r2SCAN gives orthorhombic Li$_2$MnSiSe$_4$ (space group Pmn2$_1$) an electron effective mass m* of 1.80 m₀.
r2SCAN+U predicts that scheelite-type HoCrO$_4$ has an electron effective mass m* of 2.20 m₀.
r2SCAN predicts that InNb3(PO4)6 (space group R3) has an electron effective mass m* of 6.70 m₀.
r2SCAN predicts that orthorhombic potassium oxide (K$_2$O$_2$) (space group Cmce) has an electron effective mass m* of 1.10 m₀.
r2SCAN+rVV10 predicts that monoclinic calcium silver indium chloride (CaAg$_2$InCl$_8$) (space group P2/m) has an electron effective mass m* of 5.70 m₀.
r2SCAN gives monoclinic Sr$_2$Sb$_2$O$_2$Se$_3$ (space group C2/m) an electron effective mass m* of 0.33 m₀.
r2SCAN+rVV10 gives orthorhombic yttrium aluminum selenide (YAlSe$_3$) (space group Ama2) an electron effective mass m* of 0.63 m₀.
r2SCAN+rVV10 predicts that rhombohedral cesium lanthanum yttrium sulfide (Cs$_4$La$_3$YS$_8$) (space group R$\bar{3}$m) has an electron effective mass m* of 0.61 m₀.
r2SCAN+U+rVV10 predicts that monoclinic lithium thallium titanium bromide (LiTl$_2$TiBr$_6$) (space group C2/m) has an electron effective mass m* of 4.60 m₀.
r2SCAN+U gives Cs2PbV3F12 (space group C2/m) an electron effective mass m* of 6.70 m₀.
r2SCAN+rVV10 predicts that Sr4BiNTe (space group I4mm) has an electron effective mass m* of 0.34 m₀.
r2SCAN+U predicts that triclinic V$_2$(PO$_4$)$_3$ (space group P$\bar{1}$) has an electron effective mass m* of 8.90 m₀.
r2SCAN gives trigonal barium thorium zirconium oxide (Ba$_3$ThZr$_2$O$_9$) (space group P$\bar{3}$m1) an electron effective mass m* of 0.70 m₀.
r2SCAN predicts that orthorhombic Cu$_3$VTe$_2$Se$_2$ (space group Cmm2) has an electron effective mass m* of 2.00 m₀.
r2SCAN+U predicts that orthorhombic magnesium iron oxide (Mg$_3$Fe$_2$O$_7$) (space group Cmc2$_1$) has an electron effective mass m* of 17.00 m₀.
r2SCAN+rVV10 predicts that hexagonal sodium strontium bismuth antimonide (Na$_3$Sr$_3$BiSb$_2$) (space group P$\bar{6}$2m) has an electron effective mass m* of 0.21 m₀.
r2SCAN gives orthorhombic lead zirconium titanium oxide (Pb$_3$ZrTi$_2$O$_9$) (space group Pmm2) an electron effective mass m* of 1.40 m₀.
r2SCAN+rVV10 gives tetragonal Ga$_4$SnSb$_2$Te (space group I$\bar{4}$2m) an electron effective mass m* of 0.04 m₀.
r2SCAN gives cubic rubidium actinium neptunium oxide (Rb$_4$AcNp$_3$O$_{12}$) (space group Im$\bar{3}$m) an electron effective mass m* of 6.40 m₀.
r2SCAN predicts that rhombohedral barium tantalum vanadium oxide (BaTa$_2$V$_2$O$_{11}$) (space group R$\bar{3}$m) has an electron effective mass m* of 1.20 m₀.
r2SCAN+rVV10 predicts that trigonal ordered Rb$_{0.5}$K$_{2.5}$Bi (space group P3m1) has an electron effective mass m* of 0.12 m₀.
r2SCAN+U gives triclinic bismuth zinc chromium oxide (Bi$_2$ZnCrO$_6$) (space group P1) an electron effective mass m* of 2.70 m₀.
r2SCAN+rVV10 gives monoclinic ordered GeSe$_{0.25}$S$_{0.75}$ (space group Pm) an electron effective mass m* of 0.40 m₀.
r2SCAN+rVV10 predicts that triclinic C$_9$H$_{11}$Cl$_3$N$_2$O$_3$ (space group P$\bar{1}$) has an electron effective mass m* of 11.00 m₀.
r2SCAN+U gives 2H delafossite AgCoO$_2$ an electron effective mass m* of 0.70 m₀.
r2SCAN gives triclinic potassium beryllium oxide (K$_6$Be$_8$O$_{11}$) (space group P$\bar{1}$) an electron effective mass m* of 0.57 m₀.
r2SCAN+U+rVV10 predicts that Rb3NaFe2Cl8 (space group C2/m) has an electron effective mass m* of 25.00 m₀.
r2SCAN+rVV10 gives triclinic TlInP$_2$Se$_6$ (space group P$\bar{1}$) an electron effective mass m* of 0.67 m₀.
r2SCAN predicts that monoclinic K$_4$P$_2$S$_6$·4H$_2$O (space group P2$_1$/c) has an electron effective mass m* of 0.80 m₀.
r2SCAN+rVV10 predicts that monoclinic TlHCl$_4$ (space group C2/c) has an electron effective mass m* of 0.91 m₀.
r2SCAN predicts that Fr2Tl3F5 (space group C2/m) has an electron effective mass m* of 0.63 m₀.
r2SCAN gives trigonal LiAsTeO$_6$ (space group P$\bar{3}$1c) an electron effective mass m* of 0.49 m₀.